Computed values

compound; space group; system; theory; remark; result
Si0.5Ge0.5(100)-(2×1) slab with every dimer atom bonded to a single F; -; "etch step F(g) → F (on its neighbour Ge), with none of the surface's bonds parted (the first reaction of F• near the Ge-Ge back bond of (*Ge)(*Si)GeF2; once the site has reacted with 1 F2), near the site: one Ge atom starts bonded to Si at 2.37, Ge at 2.43, Ge at 2.44, Ge at 2.45 Å, 1.22 nm² cell"; r2SCAN+rVV10; "its electronic state is in doubt; one random arrangement of the alloy"; length of the new Ge-F bond in the product 1.84 Å
CaAu2; Imma, #74; -; HSE06; not checked against measurements; "ballistic conductance per area (across the (001) plane) 0.498 ×10¹⁵ S/m²; ballistic conductance per area (across the (100) plane) 0.546 ×10¹⁵ S/m²; ballistic conductance per area (across the (010) plane) 0.393 ×10¹⁵ S/m²; ballistic conductance per area (across the (110) plane) 0.537 ×10¹⁵ S/m²; ballistic conductance per area (across the (101) plane) 0.541 ×10¹⁵ S/m²; ballistic conductance per area (across the (011) plane) 0.447 ×10¹⁵ S/m²"